DFT results

With r²SCAN, we obtain for PbZrF6 (space group C2/m) a density of 6.18 g/cc, a formation energy with respect to competing phases of -11 meV/atom and a cohesive energy per atom of 5.25 eV atom⁻¹. When PbZrF6 (Cmme) is measured, the density is 5.9 g/cm³.
With r²SCAN, we obtain for SnSi2O6 (space group C2/c, no. 15) a density of 4.12 g/cc, a formation energy with respect to competing phases of 51 meV/atom and a cohesive energy per atom of 5.85 eV atom⁻¹.